| Crystal | Symmetry | System | Method | Remark | Result |
|---|---|---|---|---|---|
| SrNiSi | P4/nmm | -0.5% biaxial strain in the (001) plane | CHGNet 0.3.0 (machine-learned potential) | doubtful: it relaxed to a cell whose proportions differ from the given one's by over 8% | softest optical mode frequency at q = 0 (negative if unstable) -62.44 cm^-1 |
| tetragonal ZnCuPt2 | #139 | - | DFT-r2SCAN | - | bulk resistivity at room temperature 3.8 μΩ·cm |
| tetragonal Ag2MgSe4 | #88 | - | DFT-PBEsol | - | volume 21.7 Å³/atom |
| Ti4WRu3 | P4/mmm | - | DFT-r2SCAN | - | volume 14.8 Å³/atom |
| orthorhombic MnCdSe2 | #25 | - | PBE0 | not the ground state | volume 27.5 Å³/atom |
| tetragonal GaMg2CuS4 | #82 | - | HISS | - | effective mass of electrons 0.26 mₑ |
| tetragonal Ga2AlPd4Sc | #123 | - | MACE-MPA-0 (machine-learned potential) | doubtful: it relaxed to a cell whose proportions differ from the given one's by over 8% | bulk modulus 129 GPa |
| trigonal Al2Ga3Sc | #164 | - | MACE-MPA-0 (machine-learned potential) | doubtful: it relaxed to a cell whose proportions differ from the given one's by over 8% | volume 17.6 Å³/atom |
| tetragonal VTiN | #123 | lattice fixed to that of TiTaN | DFT (LDA) | - | electronic density of states near the Fermi level (within about 0.2 eV) 0.554 states/eV per atom; average Fermi velocity 2.455 10⁵ m/s |
| rhombohedral CaBa4Te5 | #166 | - | MACE-MPA-0 (machine-learned potential) | without LO-TO splitting | maximum zone-center phonon frequency (no LO-TO splitting) 171 cm^-1 |
| monoclinic GaIn3Ca2Te8 | #6 | +3.6% biaxial strain parallel to (010) | PET-OMat-S (machine-learned potential) | without LO-TO splitting | maximum zone-center phonon frequency (no LO-TO splitting) 195 cm^-1 |
| rhombohedral SnPb3Se3Te | #160 | -1% biaxial strain parallel to (0001) | DFT-PBEsol | without LO-TO splitting | maximum zone-center phonon frequency (no LO-TO splitting) 152 cm^-1 |
| tetragonal Bi2LuO4Cl | #123 | - | DFT-r2SCAN | - | softest optical mode frequency at q = 0 (negative if unstable) 57.94 cm^-1 |
| hexagonal Cu2YSi | #194 | - | DFT-r2SCAN | - | bulk resistivity at room temperature 26.1 μΩ·cm |
| trigonal SnGe3C2 | #156 | -1.6% biaxial strain parallel to (0001) | PET-OMAD-S (machine-learned potential) | - | volume 16.3 Å³/atom |
| Cs2Sr2PAs | P4mm | - | mBEEF | - | volume 40.9 Å³/atom |